DFT results

rMS-RPBEl gives Ga at the N position in cubic platinum pernitride (Pa-3, no. 205) (1 in every 16 substituted) (remark: doubtful: it includes the strain energy of another functional's geometry) a substitution energy of 3.2 eV.

r²SCAN+SOC predicts that Zr at the Y position (7-fold site) in rhombohedral Y4Ir2Pd (R-3m, no. 166) (1 in every 16 substituted) has a substitution energy of 0.2 eV.

r²SCAN gives Pt at the Ag position (10-fold site) in monoclinic SrAgO2 (C2/m, no. 12) (1 in every 6 substituted) a substitution energy of -0.8 eV.

r²SCAN predicts that Cd substituting for Mg (site 2 of 3) in Mg6LaCu2 (P4/mmm) (1 in 24) has a substitution energy of -0.3 eV.